DFT results

[HISS+SOC] In4PAsSb2 in P-4m2: electron effective mass = 0.04 m_e
[OFR2] Cd6S5Se in P3m1: electron effective mass = 0.12 m_e